First-principles data

formula, symmetry, system, functional, remark, result
Cs4RbCuO2Se, P4/mmm, -, mBEEF, -, volume 36.5 A^3/atom
WC-type HfS, P-6m2, +1.2% biaxial strain in the (11-20) plane, DFT-r2SCAN, -, volume 17.4 A^3/atom
Rh2CuAl3, P4/mmm, -, vdW-DF3-opt1, doubtful: it includes the strain energy of another functional's geometry, ΔHf -0.80 eV atom⁻¹
PdCu2In, P4/mmm, -, DFT-PBEsol, without LO-TO splitting, highest Γ-point phonon frequency 214 cm-1
HgCd3S3Se, R3m, at the lattice parameters of HgZn3S3Se, B3LYP, -, calculated lowest direct band-gap energy E_dir 1.703 eV
CaLuNi2As2, P-3m1, -, DFT-r2SCAN, -, product of resistivity and electron mean free path along the c direction 1574 10⁻¹⁶ Ω m²
Cs2BiOF5, I4mm, -, DFT-PBEsol, -, arithmetic mean of the Voigt and Reuss shear moduli 4.57 GPa; VRH-averaged elastic modulus E 12.11 GPa; single-crystal elastic constant C11 18.78 GPa; single-crystal elastic constant C12 9.08 GPa; single-crystal elastic constant C13 8.09 GPa
Ti2Sn3S7Se3, P3m1, -, r2SCAN+D3(BJ), -, volume 22.4 A^3/atom
Cd4SnTe5, R-3m, at the lattice parameters of Pb4SnTe5, DFT-r2SCAN, -, DOS within ~0.2 eV of EF 0.201 states/eV per atom
PdNiAuSn, I-4m2, -, DFT-PBEsol, -, lowest optical phonon frequency at Γ (imaginary shown as negative) 115.2 cm-1
ScIr2Ga, Fm-3m, +1% isotropic strain within the (110) plane, DFT-PBEsol, -, lowest optical phonon frequency at Γ (imaginary shown as negative) 148.7 cm-1
CsSrH2F, P4/mmm, at 1.5 GPa, DD-r2SCANH+SOC, -, calculated band-gap energy 5.32 eV